- reaction Ta(N(CH3)2)2* → Ta(N(CH3)2)* + N(CH3)2* on Al-terminated Al3Ta(110): r2SCAN+rVV10//rev-vdW-DF2 (remark: the same calculation in rev-vdW-DF2 missed its lab check) transition-state energy relative to the adsorbed reactant 1.22 eV
- Br–Si bond cleavage in adsorbed SiBr on W(110), leaving Br* and Si*: r2SCAN+rVV10//rev-vdW-DF2 (remark: the same calculation in rev-vdW-DF2 missed its lab check; the saddle is mainly another motion than the bond's breaking) transition-state energy relative to the adsorbed reactant 0.32 eV